We ran optB86b-vdW on parallel-stacked bilayer BN sliding from the Ab Bc to the Ab Ca configuration (under a vertical pressure of 4 GPa, sites lettered from the bottom, anions in capitals) (remark: not checked against measurements; this method probably binds layers somewhat too strongly) and found that its sliding barrier is 9.24 meV per unit cell and its sliding barrier per area is 1.694 meV/Å².